Calculated properties

NiB4 (R-3m) by DFT-r2SCAN => calculated band gap E_g 0.00 eV
Ta2MnFe3 (P63/mmc) by DFT-r2SCAN => calculated band gap E_g 0.00 eV
LaP3O9·3H2O (P-6) by DFT-HSE06 => calculated band gap E_g 7.49 eV
Ca3AsP2 (P-62m) by DFT-HSE06 => calculated band gap E_g 0.91 eV
Na2ZnO2 (P21/c) by DFT-HSE06 => calculated band gap E_g 3.14 eV
RuSbS (P21/c) by DFT-HSE06 => calculated band gap E_g 1.55 eV
Na6(PO4)2·H2O (C2/c) by DFT-HSE06 => calculated band gap E_g 6.57 eV
LiCaSb (Pnma) by DFT-r2SCAN => calculated band gap E_g 1.01 eV
ScSbTe3 (Pnma) by DFT-HSE06 => calculated band gap E_g 1.19 eV
zinc-blende gallium bismide by HSE06 with spin-orbit coupling => calculated band gap E_g 0.00 eV
ordered Mg0.75Zn0.25O (Pm-3m) by DFT-HSE06 => calculated band gap E_g 4.23 eV
Ba3Ti4O9 (R-3m) by DFT-HSE06 => calculated band gap E_g 1.61 eV
CsBaBi (Pnma) by DD-r2SCANH with spin-orbit coupling => calculated band gap E_g 1.51 eV
Cu2CdGeTe2S2 (C2) by DFT-HSE06 => calculated band gap E_g 1.13 eV
Rb4OBr2 (I4/mmm) by DFT-HSE06 => calculated band gap E_g 1.71 eV
tetragonal dimagnesium titanate by DFT-HSE06 => calculated band gap E_g 5.23 eV
ordered Ga0.5Al0.5Sb (R3m) by DFT-HSE06 => calculated band gap E_g 1.05 eV
K3NS2O6·H2O (P-1) by DFT-HSE06 => calculated band gap E_g 6.55 eV
AlSiTe (R-3m) by DFT-HSE06 => calculated band gap E_g 1.66 eV
HgZn2Te3 (Cc) by DFT-HSE06 => calculated band gap E_g 1.44 eV
HfVO4 (P2/c) by DFT-HSE06 => calculated band gap E_g 2.77 eV
Sr2FeH6 (Fm-3m) by r2SCANh => calculated band gap E_g 3.11 eV
LiClO4·3H2O (P6_3mc) by DFT-HSE06 => calculated band gap E_g 7.75 eV
SrLa2Al2O7 (Cmmm) by DFT-HSE06 => calculated band gap E_g 4.68 eV